Computed values

amorphous oxide with a metal composition of In:Ga:Zn = 1:1:4, In atom (neighbours O at 2.03, 2.15, 2.19 and 2.26 Å; H at 1.78 Å; nearest metal Zn at 3.00 Å; 1.78 Å from the defect) at an O vacancy with one H 2.5 Å away (charge 0; as H on metal; the missing O was bonded to 1 In, 1 Ga and 2 Zn; the metals nearest to the vacant site are Ga at 1.8 Å, Zn at 2.1 Å, In at 2.4 Å, Zn at 2.5 Å and Ga at 3.3 Å); r2SCAN (remark: a learned potential made the glass; this form is never the stable one in HSE06); net s spin on the atom (in its PAW sphere): -0.002 electrons; net p spin on the atom (in its PAW sphere): 0.001 electrons; net d spin on the atom (in its PAW sphere): 0.004 electrons
α-cristobalite SiO2(101) slab bearing 4.9 single silanols (≡Si-OH) per square nanometer of surface, band of the O-H stretch of weakly hydrogen-bonded OH bonded to Si (the lower in wavenumber of 2 such; one mode per cell) at the reacting site after the step O-SiMe3* + [AlMe2(OiPr)]2 → O-Al2Me3(OiPr)2* + SiMe4 (earlier: SiMe3(NMe2) binds at O-H and loses NMe2 as HNMe2), 1.6 nm² per periodic cell; PBEsol (remark: not checked against measurements; the product may have lower forms); infrared intensity (per cell, field normal to the surface): 130 km/mol
CH3C(CH)NH2 adsorbed on Co/Si-terminated CoSi2(110); rev-vdW-DF2; net Bader charge on the adsorbate: -1.00 e; work function change on adsorption (one adsorbate per 1.21 nm²): -0.91 eV; highest harmonic wavenumber of the adsorbate: 3289 cm-1
hydroxylated monoclinic HfO2(-111) surface (2.3 terminal OH/nm², 2.3 bridging OH/nm²), C atom (bonded to 2 H, N and C; one of 8 alike) of intact adsorbed Hf(NEt2)4, adsorbed at a surface density of 0.57 × 10¹⁴ per cm²; r2SCAN+rVV10 (remark: at best metastable, as a reacted form is lower); bond length C-H: 1.10 Å; bond length C-N: 1.45 Å; bond length C-C: 1.53 Å; height above the adsorbate-free surface's top heavy atom: 2.5 Å